1. the gas-phase reaction TaEtF4 → TaEtF3 + F: a collision-limit estimate on ωB97M-V//PBE0-D3(BJ) (remark: not checked against measurements) log10 of the upper limit to the high-pressure-limit rate constant (s⁻¹) at 200 °C -47.2, log10 of the upper limit to the high-pressure-limit rate constant (s⁻¹) at 300 °C -35.9, log10 of the upper limit to the high-pressure-limit rate constant (s⁻¹) at 400 °C -28.0
2. the gas-phase reaction ZnCl2(PMe3) → ZnCl2 + PMe3: a collision-limit estimate on ωB97M(2)//PBE0-D3(BJ) (remark: not checked against measurements) log10 of the upper limit to the high-pressure-limit rate constant (s⁻¹) at 200 °C 5.6, log10 of the upper limit to the high-pressure-limit rate constant (s⁻¹) at 300 °C 7.5, log10 of the upper limit to the high-pressure-limit rate constant (s⁻¹) at 400 °C 8.8
3. gas-phase reaction TaCl4(NEtMe) → TaCl3(NEtMe) + Cl: a collision-limit estimate on PBE0-D3(BJ) (remark: not checked against measurements) log10 of the upper limit to the high-pressure-limit rate constant (s⁻¹) at 200 °C -23.4, log10 of the upper limit to the high-pressure-limit rate constant (s⁻¹) at 300 °C -16.4, log10 of the upper limit to the high-pressure-limit rate constant (s⁻¹) at 400 °C -11.5
4. gas-phase reaction [Sr(NEt2)2]2 → 2 Sr(NEt2)2: a collision-limit estimate on ωB97M-V//PBE0-D3(BJ) (remark: not checked against measurements) log10 of the upper limit to the high-pressure-limit rate constant (s⁻¹) at 200 °C -4.0, log10 of the upper limit to the high-pressure-limit rate constant (s⁻¹) at 300 °C 0.5, log10 of the upper limit to the high-pressure-limit rate constant (s⁻¹) at 400 °C 3.7
5. the gas-phase reaction Co(dmap)2 → Co(dmap) + dmap, dmap: 1-dimethylamino-2-propoxo: a collision-limit estimate on PBE0-D3(BJ) (remark: not checked against measurements) log10 of the upper limit to the high-pressure-limit rate constant (s⁻¹) at 200 °C -26.6, log10 of the upper limit to the high-pressure-limit rate constant (s⁻¹) at 300 °C -18.0, log10 of the upper limit to the high-pressure-limit rate constant (s⁻¹) at 400 °C -12.0
6. gas-phase reaction TeMe(NEtMe) → TeMe + NEtMe: a collision-limit estimate on CCSD(T)//PBE0-D3(BJ) (remark: not checked against measurements; spin-orbit coupling is treated only roughly) log10 of the upper limit to the high-pressure-limit rate constant (s⁻¹) at 200 °C -0.4, log10 of the upper limit to the high-pressure-limit rate constant (s⁻¹) at 300 °C 2.9, log10 of the upper limit to the high-pressure-limit rate constant (s⁻¹) at 400 °C 5.3
7. the gas-phase reaction RhCp(C2H4)2 → Rh(C2H4)2 + Cp: a collision-limit estimate on ωB97M-V//PBE0-D3(BJ) (remark: not checked against measurements; unsure, as CCSD(T) disagrees) log10 of the upper limit to the high-pressure-limit rate constant (s⁻¹) at 200 °C -16.2, log10 of the upper limit to the high-pressure-limit rate constant (s⁻¹) at 300 °C -9.9, log10 of the upper limit to the high-pressure-limit rate constant (s⁻¹) at 400 °C -5.5
8. the gas-phase reaction WO2Cl2 → WOCl2 + O: a collision-limit estimate on CCSD(T)//PBE0-D3(BJ) (remark: not checked against measurements; a ground state's spin is unsure) log10 of the upper limit to the high-pressure-limit rate constant (s⁻¹) at 200 °C -57.0, log10 of the upper limit to the high-pressure-limit rate constant (s⁻¹) at 300 °C -43.9, log10 of the upper limit to the high-pressure-limit rate constant (s⁻¹) at 400 °C -34.7
9. the gas-phase reaction SbMe2(OH) → SbMe2 + OH: a collision-limit estimate on r2SCAN-D4//PBE0-D3(BJ) (remark: not checked against measurements) log10 of the upper limit to the high-pressure-limit rate constant (s⁻¹) at 200 °C -19.7, log10 of the upper limit to the high-pressure-limit rate constant (s⁻¹) at 300 °C -13.2, log10 of the upper limit to the high-pressure-limit rate constant (s⁻¹) at 400 °C -8.7
10. the gas-phase reaction SCl2 → SCl + Cl: a collision-limit estimate on ωB97M(2)//PBE0-D3(BJ) (remark: not checked against measurements) log10 of the upper limit to the high-pressure-limit rate constant (s⁻¹) at 200 °C -11.5, log10 of the upper limit to the high-pressure-limit rate constant (s⁻¹) at 300 °C -6.7, log10 of the upper limit to the high-pressure-limit rate constant (s⁻¹) at 400 °C -3.3
11. gas-phase reaction SbMe2(SH) → SbMe2 + SH: a collision-limit estimate on PBE0-D3(BJ) (remark: not checked against measurements) log10 of the upper limit to the high-pressure-limit rate constant (s⁻¹) at 200 °C -12.5, log10 of the upper limit to the high-pressure-limit rate constant (s⁻¹) at 300 °C -7.3, log10 of the upper limit to the high-pressure-limit rate constant (s⁻¹) at 400 °C -3.6
12. the gas-phase reaction AlHEt2 → AlEt2 + H: a collision-limit estimate on ωB97M(2)//PBE0-D3(BJ) (remark: not checked against measurements) log10 of the upper limit to the high-pressure-limit rate constant (s⁻¹) at 200 °C -23.1, log10 of the upper limit to the high-pressure-limit rate constant (s⁻¹) at 300 °C -16.2, log10 of the upper limit to the high-pressure-limit rate constant (s⁻¹) at 400 °C -11.4
13. gas-phase reaction SiI(OMe)3 → Si(OMe)3 + I: a collision-limit estimate on PBE0-D3(BJ) (remark: not checked against measurements) log10 of the upper limit to the high-pressure-limit rate constant (s⁻¹) at 200 °C -20.3, log10 of the upper limit to the high-pressure-limit rate constant (s⁻¹) at 300 °C -13.8, log10 of the upper limit to the high-pressure-limit rate constant (s⁻¹) at 400 °C -9.3
14. gas-phase reaction BeBr2 → BeBr + Br: a collision-limit estimate on r2SCAN-D4//PBE0-D3(BJ) (remark: not checked against measurements) log10 of the upper limit to the high-pressure-limit rate constant (s⁻¹) at 200 °C -34.2, log10 of the upper limit to the high-pressure-limit rate constant (s⁻¹) at 300 °C -25.3, log10 of the upper limit to the high-pressure-limit rate constant (s⁻¹) at 400 °C -19.2
15. gas-phase reaction TiCp2Br2 → TiCp2Br + Br: a collision-limit estimate on CCSD(T)//PBE0-D3(BJ) (remark: not checked against measurements) log10 of the upper limit to the high-pressure-limit rate constant (s⁻¹) at 200 °C -11.5, log10 of the upper limit to the high-pressure-limit rate constant (s⁻¹) at 300 °C -6.5, log10 of the upper limit to the high-pressure-limit rate constant (s⁻¹) at 400 °C -2.9
16. gas-phase reaction MoCl3(NMe2)2 → MoCl3(NMe2) + NMe2: a collision-limit estimate on ωB97M(2)//PBE0-D3(BJ) (remark: not checked against measurements) log10 of the upper limit to the high-pressure-limit rate constant (s⁻¹) at 200 °C -3.6, log10 of the upper limit to the high-pressure-limit rate constant (s⁻¹) at 300 °C 0.4, log10 of the upper limit to the high-pressure-limit rate constant (s⁻¹) at 400 °C 3.2
17. gas-phase reaction Ru(PF3)5 → Ru(PF3)4 + PF3: a collision-limit estimate on PBE0-D3(BJ) (remark: not checked against measurements) log10 of the upper limit to the high-pressure-limit rate constant (s⁻¹) at 200 °C -0.6, log10 of the upper limit to the high-pressure-limit rate constant (s⁻¹) at 300 °C 3.0, log10 of the upper limit to the high-pressure-limit rate constant (s⁻¹) at 400 °C 5.5
18. the gas-phase reaction MoF4Cl → MoF3Cl + F: a collision-limit estimate on ωB97M(2)//PBE0-D3(BJ) (remark: not checked against measurements) log10 of the upper limit to the high-pressure-limit rate constant (s⁻¹) at 200 °C -24.6, log10 of the upper limit to the high-pressure-limit rate constant (s⁻¹) at 300 °C -17.2, log10 of the upper limit to the high-pressure-limit rate constant (s⁻¹) at 400 °C -12.1
19. gas-phase reaction SiHMe3 → SiMe3 + H: a collision-limit estimate on r2SCAN-D4//PBE0-D3(BJ) (remark: not checked against measurements) log10 of the upper limit to the high-pressure-limit rate constant (s⁻¹) at 200 °C -24.6, log10 of the upper limit to the high-pressure-limit rate constant (s⁻¹) at 300 °C -17.3, log10 of the upper limit to the high-pressure-limit rate constant (s⁻¹) at 400 °C -12.2
20. gas-phase reaction AlCl2(acac) → AlCl(acac) + Cl, acac: acetylacetonato: a collision-limit estimate on r2SCAN-D4//PBE0-D3(BJ) (remark: not checked against measurements) log10 of the upper limit to the high-pressure-limit rate constant (s⁻¹) at 200 °C -39.8, log10 of the upper limit to the high-pressure-limit rate constant (s⁻¹) at 300 °C -29.8, log10 of the upper limit to the high-pressure-limit rate constant (s⁻¹) at 400 °C -22.8
21. the gas-phase reaction Ti(NMe2)2(OH)2 → Ti(NMe2)(OH)2 + NMe2: a collision-limit estimate on r2SCAN-D4//PBE0-D3(BJ) (remark: not checked against measurements) log10 of the upper limit to the high-pressure-limit rate constant (s⁻¹) at 200 °C -13.6, log10 of the upper limit to the high-pressure-limit rate constant (s⁻¹) at 300 °C -7.9, log10 of the upper limit to the high-pressure-limit rate constant (s⁻¹) at 400 °C -3.8
22. the gas-phase reaction Ni(PMe3)3 → Ni(PMe3)2 + PMe3: a collision-limit estimate on CCSD(T)//PBE0-D3(BJ) (remark: not checked against measurements) log10 of the upper limit to the high-pressure-limit rate constant (s⁻¹) at 200 °C 2.6, log10 of the upper limit to the high-pressure-limit rate constant (s⁻¹) at 300 °C 5.3, log10 of the upper limit to the high-pressure-limit rate constant (s⁻¹) at 400 °C 7.2
23. the gas-phase reaction ZnMe(acac) → ZnMe + acac, acac: acetylacetonato: a collision-limit estimate on ωB97M-V//PBE0-D3(BJ) (remark: not checked against measurements) log10 of the upper limit to the high-pressure-limit rate constant (s⁻¹) at 200 °C -25.8, log10 of the upper limit to the high-pressure-limit rate constant (s⁻¹) at 300 °C -17.9, log10 of the upper limit to the high-pressure-limit rate constant (s⁻¹) at 400 °C -12.4
24. the gas-phase reaction La(OtBu)3 → La(OtBu)2 + OtBu: a collision-limit estimate on r2SCAN-D4//PBE0-D3(BJ) (remark: not checked against measurements) log10 of the upper limit to the high-pressure-limit rate constant (s⁻¹) at 200 °C -28.0, log10 of the upper limit to the high-pressure-limit rate constant (s⁻¹) at 300 °C -19.6, log10 of the upper limit to the high-pressure-limit rate constant (s⁻¹) at 400 °C -13.7
25. gas-phase reaction Mo(CO)5(py) → Mo(CO)4(py) + CO, py: pyridine: a collision-limit estimate on r2SCAN-D4//PBE0-D3(BJ) (remark: not checked against measurements) log10 of the upper limit to the high-pressure-limit rate constant (s⁻¹) at 200 °C 1.0, log10 of the upper limit to the high-pressure-limit rate constant (s⁻¹) at 300 °C 4.1, log10 of the upper limit to the high-pressure-limit rate constant (s⁻¹) at 400 °C 6.3
26. gas-phase reaction Ga(vinyl)3 → Ga(vinyl)2 + vinyl: a collision-limit estimate on r2SCAN-D4//PBE0-D3(BJ) (remark: not checked against measurements) log10 of the upper limit to the high-pressure-limit rate constant (s⁻¹) at 200 °C -17.0, log10 of the upper limit to the high-pressure-limit rate constant (s⁻¹) at 300 °C -10.7, log10 of the upper limit to the high-pressure-limit rate constant (s⁻¹) at 400 °C -6.2
27. the gas-phase reaction [AlH2(NMe2)]2 → 2 AlH2(NMe2): a collision-limit estimate on ωB97M-V//PBE0-D3(BJ) (remark: not checked against measurements) log10 of the upper limit to the high-pressure-limit rate constant (s⁻¹) at 200 °C -5.7, log10 of the upper limit to the high-pressure-limit rate constant (s⁻¹) at 300 °C -1.3, log10 of the upper limit to the high-pressure-limit rate constant (s⁻¹) at 400 °C 1.7
28. gas-phase reaction Cu(dmae)2 → Cu(dmae) + dmae, dmae: 2-dimethylaminoethoxo: a collision-limit estimate on r2SCAN-D4//PBE0-D3(BJ) (remark: not checked against measurements) log10 of the upper limit to the high-pressure-limit rate constant (s⁻¹) at 200 °C -18.2, log10 of the upper limit to the high-pressure-limit rate constant (s⁻¹) at 300 °C -11.3, log10 of the upper limit to the high-pressure-limit rate constant (s⁻¹) at 400 °C -6.4
29. gas-phase reaction Ga(nacnac) → Ga + nacnac, nacnac: N,N'-dimethyl-2,4-pentanediiminato: a collision-limit estimate on CCSD(T)//PBE0-D3(BJ) (remark: not checked against measurements) log10 of the upper limit to the high-pressure-limit rate constant (s⁻¹) at 200 °C -24.9, log10 of the upper limit to the high-pressure-limit rate constant (s⁻¹) at 300 °C -17.4, log10 of the upper limit to the high-pressure-limit rate constant (s⁻¹) at 400 °C -12.1
30. gas-phase reaction SiF2 → SiF + F: a collision-limit estimate on CCSD(T)//PBE0-D3(BJ) (remark: not checked against measurements) log10 of the upper limit to the high-pressure-limit rate constant (s⁻¹) at 200 °C -54.0, log10 of the upper limit to the high-pressure-limit rate constant (s⁻¹) at 300 °C -41.7, log10 of the upper limit to the high-pressure-limit rate constant (s⁻¹) at 400 °C -33.0
31. gas-phase reaction CH2Cl2 → CH2Cl + Cl: a collision-limit estimate on ωB97M-V//PBE0-D3(BJ) (remark: not checked against measurements) log10 of the upper limit to the high-pressure-limit rate constant (s⁻¹) at 200 °C -19.3, log10 of the upper limit to the high-pressure-limit rate constant (s⁻¹) at 300 °C -12.9, log10 of the upper limit to the high-pressure-limit rate constant (s⁻¹) at 400 °C -8.3
32. gas-phase reaction NbCl5(NCMe) → NbCl5 + MeCN, NCMe: acetonitrile: a collision-limit estimate on ωB97M-V//PBE0-D3(BJ) (remark: not checked against measurements) log10 of the upper limit to the high-pressure-limit rate constant (s⁻¹) at 200 °C 9.1, log10 of the upper limit to the high-pressure-limit rate constant (s⁻¹) at 300 °C 10.5, log10 of the upper limit to the high-pressure-limit rate constant (s⁻¹) at 400 °C 11.4